Computed values

crystal & symmetry & system & method & remark & result \\
\hline
Zn4S3Se & Cm & Br substituting for S (site 1 of 6), 1 in 12 & PBEsol & - & substitution energy 1.89 eV \\
ordered CdSn$_2$Se$_{0.5}$S$_{2.5}$ & Amm2, no. 38 & - & HSE06 & doubtful: it includes the strain energy of another functional's geometry & formation energy -0.41 eV/atom \\
pentamolybdenum trisilicide (Mo$_5$Si$_3$) & C2/c, no. 15 & magnesium atom occupying a molybdenum lattice site (Mg$_{Mo}$) (15-fold site), 1-in-20 replacement & PBEsol & - & density of states within about 0.4 eV of the Fermi level 0.617 states/eV per atom \\
intermetallic Ta$_4$Rh(110) slab & I4/m, no. 87 & 10.1 Å thick film & PBEsol & - & work function 4.13 eV \\
intermetallic Fe$_2$Co$_3$Ni$_3$ & P$\bar{1}$, no. 2 & ruthenium atom occupying an iron lattice site (Ru$_{Fe}$), 1-in-8 replacement & r2SCAN & doubtful: it includes the strain energy of another functional's geometry & substitution energy 0.54 eV \\
intermetallic Hf$_4$Fe & I4/m, no. 87 & - & LDA+SOC & - & net magnetic moment 0.04 μB/atom \\
Pt2Cu3Al4 & P2/m & Pd substituting for Cu (next to 5 Al, 2 Cu and 3 Pt), 1 in 12 & MS-PBEl & - & density of states within about 0.4 eV of the Fermi level 0.338 states/eV per atom \\
In$_5$GaP$_5$Sb & Pmm2, no. 25 & selenium atom occupying a phosphorus lattice site (Se$_{P}$) (site 3 of 5), 1-in-20 replacement & mBEEF & - & calculated gap between filled and empty levels 0.000 eV \\
intermetallic TaNb$_2$Mo$_5$ & I4/mmm, no. 139 & neutral hydrogen interstitial defect (H$_{i}$), 32-atom supercell, referenced to the pure elements & PBEsol & - & formation energy -0.08 eV \\
tantalum niobium carbide (Ta$_4$Nb$_2$C$_3$) & P3m1, no. 156 & - & PBEsol & - & density of states within about 0.4 eV of the Fermi level 0.342 states/eV per atom \\
gallium(III) antimonide (GaSb) & P4$_2$/mnm, no. 136 & neutral antisite gallium on the antimony sublattice (Ga$_{Sb}$), supercell size: 32 atoms, chemical potential limit: Ga-rich & rSCAN & doubtful: it includes the strain energy of another functional's geometry & formation energy 0.90 eV \\
titanium rhodium arsenide (TiRhAs) & Pnma, no. 62 & zirconium atom occupying a titanium lattice site (Zr$_{Ti}$), Zr doping level: 12.5% & optPBE-vdW & doubtful: the average over energy may be far from the value at the Fermi level itself, and can even change the other way & density of states within about 0.4 eV of the Fermi level 0.471 states/eV per atom \\